| Formula | Case | Theory | Distance between the Al and O atoms of the bond being made [Å] | MBO(Al···O) for the bond being formed |
|---|---|---|---|---|
| transition state of the gas-phase ligand metathesis of TaH₃(CH₃O)₂ with AlH₃ yielding TaH₄(CH₃O) and AlH₂(CH₃O) | singlet-state reaction | ωB97X-D3(BJ) | 2.30 | 0.24 |